{"formula": "CsZn2(BO3)Cl2", "sg": "R32", "xc": "r²SCAN", "shear modulus G [GPa]": 13.5, "tensile modulus [GPa]": 36.0, "negative ratio of transverse to axial strain": 0.34, "density [g/cm³]": 3.14, "bulk modulus [GPa]": 30.8, "universal anisotropic index": 3.5}